Computed values

Compound	Symmetry	expt.	Method	Remark	Result
hexagonal Tb(OH)3	-	-	HSE06 hybrid DFT	4f levels left out	calculated direct band gap 5.49 eV; calculated band gap including spin-orbit coupling 5.47 eV
TeSe5	C2	-	r2SCAN+rVV10	-	calculated direct band gap 1.02 eV
Na2Zn2Si2O7	Ama2	-	HSE06 hybrid DFT	-	calculated direct band gap 5.65 eV
Zn2VO4	Imma	Zn2VO4 (Fd-3m): density 5200 kg/m³, or 5.2 g/cm³	HSE06 hybrid DFT	-	calculated direct band gap 2.99 eV; calculated density 5.50 g/cm3; decomposition energy (negative if stable) 55 meV/atom